r2SCAN meta-GGA gives La6RuRh2Pd (R3) a bulk modulus K of 47 GPa.
r2SCAN meta-GGA predicts that Ni5Ga2Si (I4/mmm) has a bulk modulus K of 201 GPa.
r2SCAN meta-GGA gives SrCaAl2Si2N6 (P1) a bulk modulus K of 175 GPa.
r2SCAN meta-GGA gives CoSn (Pnma) a bulk modulus K of 99 GPa.
r2SCAN meta-GGA predicts that Ca8PdAu2 (C2/m) has a bulk modulus K of 28 GPa.
r2SCAN meta-GGA predicts that BaMg5Sn2 (Immm) has a bulk modulus K of 40 GPa.
r2SCAN meta-GGA gives IrPd2Zn5 (I4/mmm) a bulk modulus K of 163 GPa.
r2SCAN+rVV10 gives C12H2AgCl2N4 (P2/c) a bulk modulus K of 27 GPa.
r2SCAN meta-GGA predicts that EuGe3 (P63/mmc) has a bulk modulus K of 50 GPa.
r2SCAN+U gives BiMnO(PO4) (P21/c) a bulk modulus K of 80 GPa.
r2SCAN meta-GGA predicts that Sc8Co2Ag (Imm2) has a bulk modulus K of 70 GPa.
r2SCAN meta-GGA predicts that Ta6Mo5Ir (Immm) has a bulk modulus K of 251 GPa.